[LDA] indium gallium aluminum phosphide InGaAl₂P₄ (space group P3m1): shear modulus (Hill average) = 43.08 GPa, Young's modulus (Hill average) = 110.3 GPa, elastic constant C11 = 145.9 GPa, elastic constant C12 = 57.38 GPa, elastic constant C13 = 43.25 GPa
[HSE06] scandium aluminum nitride Sc₂AlN₃ (space group P-3m1), -1% uniaxial deformation along [11-20]: theoretical band gap = 1.32 eV
[PBE] Pt10PbSnSi2 (space group Pmmm) (remark: doubtful: it includes the strain energy of another functional's geometry): formation energy = -0.36 eV/atom
[PBE0] silver tantalum niobium oxide Ag₂TaNbO₆ (space group R3): theoretical smallest direct gap = 4.180 eV